First-principles data

compound & symmetry & system & method & result \\
\hline
IrPdTe$_{4}$ & P2/m & - & r²SCAN+rVV10 & states at Fermi level with spin-orbit coupling 0.33 per eV per atom \\
Pd$_{2}$Ta$_{3}$ & I4/mmm & (101)-oriented surface, terminated by a half-occupied layer of Ta, with Pd, Ta and Ta beneath & r2SCAN meta-GGA & tensile surface stress averaged over directions 2.5 N/m \\
LiNb3O8 & P21/c & neutral Li vacancy, Li-rich & r2SCAN meta-GGA & formation energy 5.82 eV \\
BiSb$_{3}$Te$_{6}$ & Cm & interstitial hydrogen, in the growth that favours it most & r²SCAN+rVV10 with HSE06 band edges & formation energy with Fermi level in mid gap 1.73 eV \\